Calculated properties

CoMn(PO4)2 (P1) by r2SCAN+U => saturation magnetization 0.17 T
ScCoGe (P6̄2m) by r²SCAN => saturation magnetization 0.094 T, spin polarisation P(EF) 1 %
C₁₀H₂₄CoN₂O₁₆S₂ (P1̄) by r2SCAN+U+rVV10 => saturation magnetization 0.073 T
Ti3MnC2As2 (P3m1) by r²SCAN => saturation magnetization 0.23 T, spin polarisation P(EF) -6 %